Simulation summary

Within DFT-HSE06, an As interstitial defect in Si (elemental silicon) (charge 0, spin 1/2, about Cs symmetry, nucleus: Si with 4 Si at 2.31 to 2.38 Å, 2.83 Å from the atom with the most spin, mean of 2 alike) is found to have a Voronoi atomic spin population ρ of 0.030 electrons, a s contribution to the site's PAW-sphere spin magnetisation of 0.003 electrons and a d-projected spin magnetization within the atom's PAW sphere of 0.006 electrons.
Within DFT-HSE06, O replacing C complexed with a H interstitial defect in 4H-carborundum (4H polytype, charge 0, spin 1/2, on the quasi-cubic site of C, about C1 symmetry, nucleus: Si with 4 C at 1.88 to 1.89 Å, 3.05 Å from the atom with the most spin) (remark: this charge is never the stable one) is found to have a Voronoi atomic spin population ρ of 0.011 electrons, a s contribution to the site's PAW-sphere spin magnetisation of 0.003 electrons, a p-orbital spin population in the atom's PAW sphere of 0.002 electrons and a d-projected spin magnetization within the atom's PAW sphere of 0.001 electrons.
Within PBEsol on HSE06 geometries, Ti replacing Hf complexed with a H interstitial defect in m-hafnium dioxide (charge 0, spin 1/2, about C1 symmetry, nucleus: Hf with 7 O at 2.06 to 2.25 Å, 3.32 Å from the atom with the most spin) is found to have a Voronoi atomic spin population ρ of 0.011 electrons.